Simulation summary

formula; symmetry; case; functional; remark; result
La2FeIr4Ge3; P-4m2, No. 115; Ir_La[0] defect, 30-atom cell; PBEsol; not the ground state; "average DOS within approximately ±0.4 eV of the Fermi level 0.646 states/eV per atom; DOS spin polarization near E_F -14.29 %; net spin magnetisation per cell 8.074 μ_B; largest local spin magnetic moment μ_spin 2.670 μ_B"
SrCa4Mg; -; (110) slab, about 8 Å thick (on the ordered crystal's own axes), with Cd for the outermost Ca; r2SCAN; -; average DOS within approximately ±0.2 eV of the Fermi level 0.780 states/eV per atom
Ag2Te3; Immm, No. 71; -; PET-OMAD-S (machine-learned potential); -; volume per atom 27.7 A^3/atom
TlSbSe2; P1, No. 1; Sb_Se[0] defect (site 1 of 4), 32-atom cell, from the pure elements; PET-MAD-S 1.6 (machine-learned potential); -; E_f 1.45 eV
HgZn5S3Se3; Pm; Cl substituting for S (next to 2 Hg and 2 Zn), 1 in 6; vdW-DF2; -; ΔE_sub 0.09 eV
TiHf2TaSe8; C2/m, No. 12; -; HISS; -; average DOS within approximately ±0.4 eV of the Fermi level 0.257 states/eV per atom
Ca2ZnNSb; P21/m, No. 11; -; r2SCAN; -; calculated band gap 0.50 eV
ordered Sn0.25Si0.25Ge0.5; Pmc21, No. 26; Nb_Sn defect (site 2 of 2), 1 in 8; BEEF-vdW; doubtful: it includes the strain energy of another functional's geometry; ΔE_sub 2.03 eV
ScSi; Pnma; Ga substituting for Si, 1 in 16; PBEsol; -; average DOS within approximately ±0.4 eV of the Fermi level 0.529 states/eV per atom
NiPSe3; R-3, No. 148; two-dimensional crystal, 2 layers; optB88-vdW; not the ground state; "average DOS within approximately ±0.2 eV of the Fermi level 0.439 states/eV per atom; DOS spin polarization near E_F -7.22 %; largest local spin magnetic moment μ_spin 1.076 μ_B"
UOSe (100); P4/nmm, No. 129; 7.6 Å film; MS0; doubtful: it includes the strain energy of another functional's geometry; E_surf 0.50 J/m^2
Sr4CaS5; I4/mmm; (100) surface, 8.4 Å film; r2SCAN; -; calculated E_g^dir 2.735 eV